Calculated properties

[hybrid DFT (HSE06)] monoclinic Ga2O3, complex formed by Zn incorporated on the Ga sublattice and Sn incorporated on the Ga sublattice, charge +1, spin 1/2, on the Ga site with 4 O at a mean 1.84 Å and the Ga site with 6 O at a mean 2.00 Å, about Cs symmetry, nucleus: Ga with 6 O at 1.88 to 2.10 Å, 4.36 Å from the atom with the most spin, mean of 2 alike (remark: the isotropic part lacks core polarization): ⁶⁹Ga isotropic hyperfine coupling = -3.59 MHz, Ga-69 dipolar hyperfine constant A_dip (A∥ = A_iso + 2A_dip) = 0.28 MHz
[HSE06 at r2SCAN's lattice] wurtzite ZnO in P63mc, No. 186, complex formed by Si incorporated on the Zn sublattice and Cu incorporated on the Zn sublattice, charge +1, C1 symmetry, local vibrational mode: the 3rd highest of 6 (remark: its lab check passed, but had no case like this): harmonic frequency ω = 823 cm^-1
[r2SCAN ΔSCF on r2SCAN+rVV10 geometries] α-cristobalite SiO2(101) with 4.9 Q³ silanols/nm², Sc atom (in C10H10O3Sc; bonded to 6 C, and to 2 O of the surface) of the adsorbed product of the step O-Sc(C5H5)2* + O3 → O-Sc(C5H5)(C5H5O3)* (earlier: ScCp3 binds at O-H and loses Cp as CpH), adsorbed at an areal density of 0.61/nm² (remark: not checked against measurements; the product may have lower forms; less sure for a transition metal in a compound): core-level Sc 2p3/2 binding-energy shift (relative to Sc bonded to 15 C in gaseous ScCp3) = 0.07 eV, initial-state part of the Sc 2p3/2 shift (relative to Sc bonded to 15 C in gaseous ScCp3) = 0.10 eV, final-state (screening) part of the Sc 2p3/2 shift (relative to Sc bonded to 15 C in gaseous ScCp3) = -0.03 eV
[DD-r2SCAN] α-Al2O3 in R-3c, No. 167, complex formed by an O monovacancy and C incorporated on the O sublattice, total magnetization (μB): 1 for q = +3, 0 for q = +2 (remark: it has rearranged away from the named sites; one charge is never the lowest (negative U); such values missed their lab check): full width at half maximum of the emission band at 0 K for electron capture at charge +3 = 0.82 eV, photoluminescence linewidth at 0 K for recombination of a valence-band hole with the defect in charge state +2 = 0.77 eV
[DFT-PBEsol] hydroxyl-terminated monoclinic HfO2(-111) with 2.3 terminal and 2.3 bridged OH per nm², band of the bend of OH bonded to Hf and In (the higher in wavenumber of 2 such; one mode per cell) at the reacting site after the step O-H* + InMe3 → O-InMe2* + CH4, 1.3 nm² per periodic cell (remark: not checked against measurements; another conformer than in r2SCAN+rVV10; noisy force constants; the product may have lower forms; rough, from few k-points): IR intensity per cell summed over both in-plane directions = 120 km/mol
[DD-r2SCAN] InGaZnO4 in P2/m, No. 10, complex formed by an O interstitial and Al incorporated on the Zn sublattice, cation-ordered cell, M = 0 μB at charge +1, M = 1 μB at charge 0, metastable structure in charge state +1 (remark: a lower electronic state was found; one charge is never the lowest (negative U); such barriers missed their lab check, and real ones can be far lower): classical hole capture barrier at charge 0 from the configuration coordinate diagram = 0.03 eV
[DD-PBE0] Cl_i in a-Ga-Zn-O (Ga:Zn = 2:1), at a site where it rests at charge -1 as a chloride ion, with Cl bonded to Ga at 2.21 Å, Fermi level at the conduction band minimum, against ½Cl2 (remark: a learned potential made the glass; not checked against measurements; one site in one model): formation energy in charge state -1 = -2.45 eV
[TASK] V_O near the a-HfO2/a-Al2O3 interface, 0.1 Å into the a-Al2O3 from interface 1 (remark: one site in one model; a metastable level in HSE06; a nearby site is lower; a lower state of another sort isn't counted; the same calculation in HSE06 missed its lab check): Fermi level above the amorphous HfO2 VBM at which charge states +1 and 0 have equal formation energy = 3.34 eV
[hybrid DFT (HSE06)] 2H-AlN, complex formed by Sc incorporated on the Al sublattice and B incorporated on the Al sublattice, charge +1, spin 1/2, about Cs symmetry, nucleus: Al with 4 N at 1.87 to 1.93 Å, 1.93 Å from the atom with the most spin (remark: the isotropic part lacks core polarization): ²⁷Al principal hyperfine constant A_ii (smallest in magnitude) = -21.2 MHz, intermediate-magnitude principal component of A(²⁷Al) = -24.3 MHz, principal ²⁷Al hyperfine coupling of largest magnitude = -25.0 MHz
[BEEF-vdW on rev-vdW-DF2 geometries] (111) face of bare iridium, ordered monolayer of the carboxylic acid C13H23F3O2 (R-COOH → RCOO* + ½ H2, R = 12,12,12-trifluorododecyl), grafting density 3.14 molecules/nm², 1 per simulation cell (remark: this kind of calculation missed its lab check; such changes were mostly too negative): coating-induced work function change = -1.12 eV
[rev-vdW-DF2] (111) face of bare nickel, ordered monolayer of the phosphonic acid C11H23O3P (R-PO(OH)2 → RPO3H* + ½ H2, R = undec-10-enyl), grafting density 3.85 molecules/nm², 1 per simulation cell (remark: not checked against measurements; uncertain by about 0.2 μB): coating-induced spin moment change of the ferromagnetic slab = 0.2 μB per molecule
[LAK on r2SCAN geometries] In-Ga-Zn oxide (amorphous, 1:1:2 metal atomic ratio), Ga atom (bonded to 4 O; 3.47 Å from the defect) at an O vacancy (charge 0; the missing O was bonded to 2 In and 1 Ga; nearest metals Ga at 1.5 Å, In at 1.7 Å, In at 2.2 Å, Ga at 3.3 Å and Ga at 3.5 Å) (remark: such values missed their lab check; a learned potential made the glass): ⁷¹Ga quadrupole coupling constant (C_Q) = -10.1 MHz
[G0W0@ωB97X-D3(BJ)//ωB97X-D3(BJ)] gaseous AlCl(PH3), name: chloro(phosphine)aluminium (remark: not checked against measurements): electron binding energy of occupied level 8, numbered downward from the highest with degenerate levels taken together = 21.4 eV, electron binding energy of occupied level 9, numbered downward from the highest with degenerate levels taken together = 24.1 eV
[rev-vdW-DF2] CH3OH* → CH3O* + H* on Ru(0001) at a MeCp precoverage of 1.9 nm⁻², slab cell with a surface area of 1.59 nm² (remark: this method missed its lab check on clean surfaces' barriers; the clean surface's cell may differ in width): ΔE_a,app (covered − clean), with gas-phase reference states = 0.02 eV
[r2SCAN on HSE06 geometries] wurtzite GaN in P63mc, Mn on Ga's site next to Si on Ga's site, charge +1, spin 2, about Cs symmetry, nucleus: Ga with 4 N at 1.94 to 1.95 Å, 3.2 Å from the atom with the most spin, mean of 2 alike (remark: the isotropic part lacks core polarization; in a test radical the isotropic part was over 25% off the all-electron value): ⁶⁹Ga isotropic hyperfine coupling = 20.2 MHz, Ga-69 dipolar hyperfine constant A_dip (A∥ = A_iso + 2A_dip) = 1.37 MHz
[r2SCAN+rVV10//rev-vdW-DF2] Si3H8* → SiH3SiHSiH3* + H* on Ni/Si-terminated NiSi(111) with 1.9 (EtCp) per nm² already adsorbed, slab cell with a surface area of 1.54 nm² (remark: the same calculation in rev-vdW-DF2 missed its lab check on clean surfaces' barriers): reaction barrier measured from the adsorbed reactant = 0.06 eV, transition-state energy relative to the separately adsorbed products = 1.39 eV, transition-state level on the energy profile, with the gas-phase reactant as zero = -0.73 eV
[DFT (r2SCAN)] diamond-cubic Ge in Fd-3m, No. 227, complex formed by F at an interstitial site and a S substitutional, at the measured lattice, charge +1, C3v symmetry, local vibrational mode: the only one, mainly a stretch of Ge-F (remark: the cell may be too small): harmonic frequency ω = 465 cm^-1, harmonic wavenumber for a supercell of 64 lattice sites with single-k-point sampling = 454 cm^-1
[HSE06 on r2SCAN geometries] amorphous In-Ga-Zn oxide (In:Ga:Zn = 10:1:1), Ga atom (bonded to 5 O; 3.78 Å from the defect) at an O vacancy holding one H (charge +1; as H on metal; the missing O was bonded to 4 In; nearest metals In at 2.0 Å, In at 2.5 Å, In at 2.6 Å, In at 3.4 Å and In at 4.2 Å) (remark: such values missed their lab check; a learned potential made the glass): ⁷¹Ga quadrupole coupling constant (C_Q) = 24.9 MHz
[hybrid DFT (HSE06)] ordered Mg0.5Zn0.5Se in P-4m2, No. 115, B incorporated on the Se sublattice, atomically ordered alloy (remark: the host's gap may be too narrow): acceptor level (-1/0) above E_v = 1.50 eV, acceptor level (-1/0) below E_c = 1.44 eV
[RPBE//rev-vdW-DF2] PtO(CH2CHCH2)* fragmentation step giving PtO* + CH2CHCH2* on an Pt(111) slab (remark: DFT didn't follow the whole path): reaction barrier measured from the adsorbed reactant = 0.65 eV
[r2SCAN with HSE06 band edges] ordered Ga0.75Al0.25P in P-43m, No. 215, Pt at an interstitial site, atomically ordered alloy (remark: a lower state may be missing; spin-orbit coupling matters here, and is left out; less sure for a partly filled d or f shell): donor level (0/+1) above E_v = 0.54 eV, donor level (0/+1) below E_c = 1.74 eV
[HSE06 on r2SCAN geometries] amorphous gallium-zinc oxide (5:1 Ga:Zn), Ga atom (bonded to 4 O and 1 H; to 5 O without the defect; 2.08 Å from the defect) at an O vacancy holding two H (charge +2; as one H on metal and a hydroxyl; the missing O was bonded to 2 Ga and 1 Zn; nearest metals Ga at 1.8 Å, Ga at 2.1 Å, Zn at 2.5 Å, Ga at 2.9 Å and Ga at 3.1 Å) (remark: such values missed their lab check; a learned potential made the glass; the sign means little, as η is near 1): ⁷¹Ga quadrupole coupling constant (C_Q) = -18.8 MHz
[transition-state theory on r2SCAN+rVV10] porous low-k organosilicate glass (SiCOH) with two methyl groups per three Si atoms (simulated as Si27C18O45H54), reaction Si-O + CH3OH → Si-OCH3 + H-O of one molecule with one Si-O bond, attack at the Si of one SiO3C1 unit, 1.62 Å bond taken as typical, leaving O shared by 2 Si with a bridging angle of 150° (remark: not checked against measurements; the glass is a bond-switching model; no tunnelling or back reaction): log10 of the frequency factor in s⁻¹ at 25 °C, zero-point term included = 12.9, base-10 logarithm of the unimolecular rate constant in s⁻¹ for reaction of the pre-reactive complex at 400 °C = -0.3, reaction rate per bond at 400 °C in equilibrium with a gas reservoir at 1 bar (log10 of the value in s⁻¹) = -4.5, log10 of the frequency factor in s⁻¹ at 400 °C, zero-point term included = 12.0, base-10 logarithm of the unimolecular rate constant in s⁻¹ for reaction of the pre-reactive complex at 900 °C = 4.7, reaction rate per bond at 900 °C in equilibrium with a gas reservoir at 1 bar (log10 of the value in s⁻¹) = -0.3
[optB88-vdW on rev-vdW-DF2 geometries] (111) face of bare rhodium, ordered monolayer of the phosphonic acid C12H11O3P (R-PO(OH)2 → RPO3H* + ½ H2, R = biphenyl-4-yl), grafting density 3.22 molecules/nm², 1 per simulation cell (remark: not checked against measurements): grafting energy per molecule from the vapour onto the ungrafted surface (favourable when negative) = -2.41 eV